Simulation summary

| crystal | system | theory | remark | result |
|---|---|---|---|---|
| gallium arsenide | nearest-neighbor V(As)–N(As) pair, charge state 0, total spin 1/2, approximate point group C1 | PBEsol on HSE06 geometries | this charge is never the stable one | net spin magnetization summed over all As sites 0.33 electrons; net spin magnetization summed over all Ga sites 0.59 electrons; net spin magnetization summed over all N sites 0.07 electrons |
| silicon | nearest-neighbor Zn(Si)–As(Si) pair, charge state 0, total spin 1/2, point group approx. Cs | DD-PBE0 on HSE06 geometries | - | net spin magnetization summed over all As sites 0.01 electrons; net spin magnetization summed over all Si sites 0.89 electrons; net spin magnetization summed over all Zn sites 0.11 electrons |
| m-zirconia | point defect As(Zr), charge state -2, total spin 1/2, approximate point group C1 | r2SCAN on HSE06 geometries | this charge is never the stable one | net spin magnetization summed over all As sites 0.58 electrons; net spin magnetization summed over all O sites 0.32 electrons; net spin magnetization summed over all Zr sites 0.10 electrons |
| α-quartz silica | nearest-neighbor As(Si)–As(Si) pair, charge state +1, total spin 1/2, approximate point group C1 | HSE06 | this charge is never the stable one | net spin magnetization summed over all As sites 0.38 electrons; net spin magnetization summed over all O sites 0.61 electrons; net spin magnetization summed over all Si sites 0.01 electrons |
| 4H-silicon carbide | nearest-neighbor V(Si)–As(Si) pair, 4H, charge state -1, S = 1, kk configuration on the Si sublattice, approx. C1 symmetry | DD-PBE0 on HSE06 geometries | - | net spin magnetization summed over all As sites 0.00 electrons; net spin magnetization summed over all C sites 1.88 electrons; net spin magnetization summed over all Si sites 0.12 electrons |